{"formula": "GaIn₃PSb₃", "sg": "#160", "xc": "HSE06", "calculated energy band gap [eV]": 0.00}
{"formula": "V8Ru", "sg": "I4/mmm", "xc": "PBEsol", "stiffness matrix element C33 [GPa]": 334.0, "stiffness matrix element C44 [GPa]": 44.99, "Poisson's ratio (Voigt–Reuss–Hill average)": 0.385, "polycrystalline longitudinal sound velocity [km/s]": 6.311, "shear sound speed (polycrystalline) [km/s]": 2.732, "Debye temperature derived from elastic moduli [K]": 391.7}
{"formula": "Ag4SnSe5", "sg": "I4/m", "case": "neutral Se-on-Ag antisite, 40-atom cell, from the pure elements", "xc": "MACE-MPA-0 (machine-learned potential)", "defect formation enthalpy ΔHf [eV]": 0.30}
{"formula": "AuLaO", "sg": "#129", "xc": "HSE06", "calculated largest energy gap near the Fermi level [eV]": 0.562, "calculated E_LUMO − E_HOMO [eV]": 0.562}
{"formula": "Hf2TaSe6", "case": "neutral Hf vacancy in a sheet, 27-atom cell", "xc": "HSE06", "remark": "doubtful", "electronic DOS in a window of about ±0.4 eV centered on the Fermi energy [states/eV per atom]": 0.237}
{"formula": "Al₅Ba₄GaSr", "sg": "#187", "xc": "LDA", "electronic DOS in a window of about ±0.4 eV centered on the Fermi energy [states/eV per atom]": 0.670}
{"formula": "Al2B3As3Sb2", "sg": "Imm2", "case": "(010) surface, 3.7 Å film", "xc": "r²SCAN", "remark": "doubtful: the cells may differ in a second way, such as a distortion that only some of them made, so their differences needn't come from the stated change", "work function Φ [eV]": 4.88}
{"formula": "NbTa₃V", "sg": "#12", "case": "(100)-oriented surface, 6.6 Å film", "xc": "LDA", "remark": "doubtful: it includes the strain energy of another functional's geometry", "surface formation energy [J m-2]": 3.12}
{"formula": "CoFe₃Ta₂", "case": "thin film exposing the (101̄0) face, about 12 Å thick (on the ordered crystal's own axes), with Ru for the outermost Fe", "xc": "PBEsol", "work function Φ [eV]": 4.38}
{"formula": "GeTe₂Y₃", "sg": "#12", "case": "Cl on the Te site (Cl_Te) (site 1 of 3), 1 in 12", "xc": "LDA", "remark": "doubtful: it includes the strain energy of another functional's geometry", "energy of substitution [eV]": -0.22}
{"formula": "Cu₂Ti", "sg": "#227", "xc": "LDA", "electronic DOS in a window of about ±0.4 eV centered on the Fermi energy [states/eV per atom]": 1.205, "spin polarization around the Fermi energy [%]": 32.63, "largest local magnetic moment (spin contribution) [μ_B]": 1.204}
{"formula": "Ba₄Cu₄SSe₄Te", "sg": "#2", "xc": "r²SCAN", "CBM effective mass [m_e]": 0.30}
{"formula": "OPb₂Ti₆", "sg": "#164", "case": "Sn on the Pb site (Sn_Pb), 1 in 6", "xc": "PBEsol", "electronic DOS in a window of about ±0.4 eV centered on the Fermi energy [states/eV per atom]": 1.043}
{"formula": "Li3Ca3Zn5Sn", "sg": "Imm2", "xc": "PBEsol", "formation energy per atom [eV/atom]": -0.19}
{"formula": "AlPt₂Ti", "sg": "#123", "case": "(110)-oriented surface, 6.0 Å film", "xc": "r²SCAN", "surface formation energy [J m-2]": 1.85}
{"formula": "Mg3ZnCd2S3Se3", "sg": "Cm", "xc": "HSE06", "average distance between Zn and its 4 nearest neighbours [angstrom]": 2.447, "average distance between Cd and its 4 nearest neighbours [angstrom]": 2.594}